According to r2SCAN+rVV10, H2 adsorbed on a freestanding MoS2 monolayer with one S vacancy per 16 top-layer S sites (coverage 0.72 per nm², intact) (remark: at best metastable, as a reacted form is lower in r2SCAN+rVV10) has a shortest nonbonded distance from adsorbate H to surface S of 3.19 Å and a largest change in H-H bond length on adsorption of 0.002 Å.